According to r2SCAN with half a core hole, an O atom (neighbours Zn at 2.03 Å (which has 4 O), Ga at 2.13 Å (5 O), In at 2.23 Å (6 O), In at 2.29 Å (6 O)) in low-density amorphous InGaZnO4 (5.24 g/cm³) (no defects, quench #5, broadening = 1 eV, energy calibrated to expt. ZnO peak) (remark: such values missed their lab check; a learned potential made the glass) has a rising-edge energy at 0.25 Mb in the O K-edge absorption spectrum of 531.37 eV, a center of mass of the O K-edge XAS spectrum between 528 and 548 eV of 538.18 eV, an energy of the 1st of 3 peaks in the oxygen K-edge X-ray absorption spectrum of 534.2 eV, an O K-edge absorption peak energy (2nd of 3 peaks) of 537.6 eV and an E_peak (O K-edge absorption, peak 3 of 3) of 539.1 eV.